DFT results

Within DFT-r2SCAN, Cl→Al substitution (Cl in place of Al) at the Σ3 (112)[1-10] symmetric tilt GB in CsCl-structure NiAl (site of lowest segregation energy, one solute atom per 0.80 nm²) is found to have a shortest Cl-Ni distance from the solute of 2.32 Å, a shortest Cl-Al distance from the solute of 2.51 Å, a Bader charge of the Cl solute of -0.82 e and a Voronoi volume of the Cl solute of 13.1 Å³.